Formula; Space group; Case; Functional; Result
cubic Al (aluminium); Fm-3m; complex of substitutional Cu_Al with off-centre F_Al, 108-site supercell, 3.28 Å apart, on lattice sites 3.99 Å apart, sharing 2 host neighbours, F beside 3 Al; DFT-r2SCAN; "relaxation volume change ΔV_rel on pairing 0.6 Å³; maximum host-atom displacement 0.16 angstrom; partial charge on copper from Bader analysis -0.86 e; minimum Cu-Al distance 2.73 angstrom; off-center displacement of Cu 0.06 angstrom; partial charge on fluorine from Bader analysis -1.05 e"
cubic Cu (copper); Fm-3m; Ru-F complex formed by replacing two Cu atoms with one Ru and one F, 108-site supercell, 4.34 Å apart, on lattice sites 4.37 Å apart, sharing 1 host neighbour; DFT-r2SCAN; "relaxation volume change ΔV_rel on pairing -0.2 Å³; maximum host-atom displacement 0.07 angstrom; partial charge on ruthenium from Bader analysis -0.25 e; minimum Ru-Cu distance 2.54 angstrom; off-center displacement of Ru 0.01 angstrom; partial charge on fluorine from Bader analysis -0.75 e"
tetragonal CuAl2 (copper dialuminide); I4/mcm; complex formed by two interstitial nitrogen atoms, θ phase structure, 96-site supercell, 4.94 Å apart, sharing no host neighbours, each N beside 4 Al; DFT-r2SCAN; "relaxation volume change ΔV_rel on pairing 0.5 Å³; maximum host-atom displacement 0.22 angstrom; shortest N-Al interatomic distance, lower of 2 distinct values 1.87 angstrom; minimum N–Al separation (largest of its 2 different values) 1.89 angstrom"